First-principles data

* LaAgZnAs2 (P3m1): r²SCAN+rVV10 net spin moment 0.0 μB per atom
* PbMg2O4 (Fd-3m): r2SCAN ΔH_f -2.1 eV/atom